compound & case & functional & remark & result \\
\hline
GaN (wurtzite), Ca content 8.33% and Zr content 8.33% of cation sites & zero stress, one Ga₄₀Ca₄Zr₄N₄₈ SQS supercell, coherent switching path through the planar layered-hexagonal structure & GGA-PBEsol & not checked against measurements & ΔEsw (switching barrier) 316.0 meV per formula unit; E_reversed − E_initial (dopants fixed in place) 12.4 meV per formula unit; spontaneous polarisation along c, taken as half the switched charge 122.9 μC cm⁻² \\
polar Pca2₁ phase of Hf₀.₅Zr₀.₅O₂ with 6.25 cat.% Ti & film orientation (111), biaxial strain +2%, one Hf₁₅Zr₁₅Ti₂O₆₄ SQS, switching path: uniform, via tetragonal & DFT-LDA & not checked against measurements & ΔEsw (switching barrier) 43.3 meV per formula unit; E_reversed − E_initial (dopants fixed in place) 3.8 meV per formula unit; spontaneous polarisation along c, taken as half the switched charge 50.8 μC cm⁻² \\
GaN (wurtzite), Y content 25% of cation sites & no applied stress, one quasirandom Ga₃₆Y₁₂N₄₈ supercell, lowest-energy route found for polarity inversion of 48 f.u., path unconstrained & r²SCAN+rVV10 & not checked against measurements & ΔEsw (switching barrier) 87.0 meV per formula unit \\
polar Pca2₁ ZrO₂ containing B on 12.5% of cation sites together with compensating O-site vacancies on 3.12% of O sites & cell relaxed to zero stress, single Zr₂₈B₄O₆₂ SQS, all units switched together via the tetragonal structure & HSE06 on r²SCAN+rVV10 geometries & not checked against measurements; the polar phase is strongly distorted; the band's highest image may be no saddle; the tetragonal structure is distorted & ΔEsw (switching barrier) 67.6 meV per formula unit \\
polar Pca2₁ HfO₂ containing Co on 9.38% of cation sites together with compensating O-site vacancies on 4.69% of O sites & no applied stress, one quasirandom Hf₂₉Co₃O₆₁ supercell, lowest-energy route found for polarity inversion of 32 f.u., path unconstrained & r²SCAN & not checked against measurements & ΔEsw (switching barrier) 18.7 meV per formula unit \\
wurtzite GaN with Zn on 8.33% of the cation sites and O on 8.33% of the anion sites & stress-free, one quasi-random Ga44Zn4N44O4 cell, uniform polarization reversal through the layered hexagonal structure & r²SCAN+rVV10 & not checked against measurements & ΔEsw (switching barrier) 441.3 meV per formula unit; E_reversed − E_initial (dopants fixed in place) 0.2 meV per formula unit \\
w-Al₀.₆₇Sc₀.₃₃N:(Ca,O) with Ca substituting 8.33% of cations and O substituting 8.33% of anions & no applied stress, one quasirandom Al₂₈Sc₁₆Ca₄N₄₄O₄ supercell, lowest-energy route found for polarity inversion of 48 f.u., path unconstrained & GGA-PBEsol & not checked against measurements & ΔEsw (switching barrier) 52.0 meV per formula unit \\
wurtzite AlN with Gd on 16.7% of the cation sites & (0001) film at 0% biaxial strain, one quasi-random Al40Gd8N48 cell, lowest unconstrained path found for polarization reversal in 48 formula units & DFT-LDA & not checked against measurements & ΔEsw (switching barrier) 66.3 meV per formula unit \\
wurtzite GaN with Ca on 4.17% of the cation sites and Zr on 4.17% of the cation sites & stress-free, one quasi-random Ga44Ca2Zr2N48 cell, uniform polarization reversal through the layered hexagonal structure & HSE06 on r²SCAN+rVV10 geometries & not checked against measurements & ΔEsw (switching barrier) 413.0 meV per formula unit \\
polar orthorhombic (Pca21) Hf0.5Zr0.5O2 with Ge on 3.12% of the cation sites & stress-free, one quasi-random Zr16Hf15GeO64 cell, uniform polarization reversal with oxygen crossing the cation planes, through Pbcm & DFT-LDA & not checked against measurements & ΔEsw (switching barrier) 146.7 meV per formula unit; E_reversed − E_initial (dopants fixed in place) 0.3 meV per formula unit; spontaneous polarisation along c, taken as half the switched charge 70.4 μC cm⁻² \\
wurtzite AlN with Sc on 50% of the cation sites & (0001) film at -2% biaxial strain, one quasi-random Al24Sc24N48 cell, uniform polarization reversal through the layered hexagonal structure & HSE06 on r²SCAN+rVV10 geometries & not checked against measurements & ΔEsw (switching barrier) 181.8 meV per formula unit \\
Y-doped, O-deficient Pca2_1 ZrO₂ with Y on 6.25% of cation sites and O vacancies on 1.56% (charge-compensating) plus 1.56% (uncompensated) of the O sites & cell relaxed to zero stress, single Zr₃₀Y₂O₆₂ SQS, all units switched together via the tetragonal structure & GGA-PBEsol & not checked against measurements & ΔEsw (switching barrier) 36.8 meV per formula unit; E_reversed − E_initial (dopants fixed in place) 19.9 meV per formula unit; spontaneous polarisation along c, taken as half the switched charge 49.1 μC cm⁻² \\